Calculated properties

compound, space group, case, theory, remark, average DOS within approximately ±0.4 eV of the Fermi level [states/eV per atom]
CrAl5, "C2/c, #15", "substitutional Ga on the Al site (GaAl) (next to 9 Al and 3 Cr), substituted fraction x = 1/30", r2SCAN, -, 0.347
gray antimony (Sb), -, -, optB86b-vdW, doubtful, 0.148